alpha-BrNTi in No. 59 was studied in r²SCAN, where its minimum energy separation to the next conduction band for states near the CBM equals 1.27 eV, its closest approach in energy of the top valence band to the next lower band around the VBM equals 0.15 eV and its r2SCAN limited electron DOS effective mass equals 0.43 m₀.
Within r²SCAN+rVV10, ZnIn2ZrS5 (zinc indium zirconium sulfide) in No. 156 is found to have a minimum energy separation to the next conduction band for states near the CBM of 1.56 eV, a closest approach in energy of the top valence band to the next lower band around the VBM of 0.00 eV, a heavier-carrier mean m* of 0.99 m₀ and an electron–hole directional contrast of 1.0.
Within r²SCAN, SnI2·2H2O in No. 119 is found to have a minimum energy separation to the next conduction band for states near the CBM of 0.00 eV, a closest approach in energy of the top valence band to the next lower band around the VBM of 1.69 eV and an avg. in-plane mh* from r2SCAN of 0.09 m₀.
RbI2 (rubidium iodide) in No. 2 was studied in r²SCAN, where its minimum energy separation to the next conduction band for states near the CBM equals 0.02 eV, its closest approach in energy of the top valence band to the next lower band around the VBM equals 0.03 eV and its average intralayer effective mass of electrons at the r²SCAN level equals 0.18 m₀.